Simulation summary

- rhombohedral CaSc17B36 (space group No. 166): r²SCAN bulk modulus 192 GPa
- orthorhombic MgZrIn (space group No. 38): r²SCAN bulk modulus 78 GPa
- tetragonal ScTa2Al4 (space group No. 139): r²SCAN bulk modulus 132 GPa
- trigonal YbAl2Ge2 (space group No. 164): r²SCAN bulk modulus 68 GPa
- monoclinic MnSnI4 (space group No. 13): r2SCAN+rVV10 bulk modulus 17 GPa
- tetragonal LiNi4Al3 (space group No. 123): r²SCAN bulk modulus 131 GPa
- trigonal Cr6CN2 (space group No. 162): r²SCAN bulk modulus 171 GPa
- orthorhombic YMoB4 (space group No. 55): r2SCAN+rVV10 bulk modulus 224 GPa
- Nd4Mg3Co2 (space group P2/m): LDA bulk modulus 50 GPa
- trigonal ScCrTeO6 (space group No. 163): r2SCAN+U bulk modulus 179 GPa
- rhombohedral Li2MnTeO6 (space group No. 146): r2SCAN+U bulk modulus 157 GPa
- tetragonal Nb2CuSi2 (space group No. 127): r²SCAN bulk modulus 185 GPa